Calculated properties

crystal  case  theory  remark  polar angle of the tail axis measured from the substrate normal [degrees]
α-Al2O3 (surface orientation (0001), no adsorbates)  ordered monolayer of the amine C18H39N (R-NH2 → RNH2*, R = octadecyl), packing density 2.56 molecules/nm², 1 per supercell  rev-vdW-DF2  this kind of calculation missed its lab check; such tilts were far too large  63
bare Mo(110)  ordered monolayer of the carboxylic acid C12H24O3 (R-COOH → RCOO* + ½ H2, R = 11-hydroxyundecyl), 4.77 molecules per nm², 1 per cell  rev-vdW-DF2  this kind of calculation missed its lab check; such tilts were far too large; a carboxylate has bent over, and binds through its carbon too  36
bare W(110)  ordered monolayer of the alkyne C6H10 (R-C≡CH → RCC* + ½ H2, R = butyl), 4.72 molecules per nm², 1 per cell  rev-vdW-DF2  this kind of calculation missed its lab check; such tilts were far too large  41
bare Cu(111)  ordered monolayer of the carboxylic acid C12H24O2 (R-COOH → RCOO* + ½ H2, R = undecyl), 4.55 molecules per nm², 1 per cell  rev-vdW-DF2  this kind of calculation missed its lab check; such tilts were far too large  38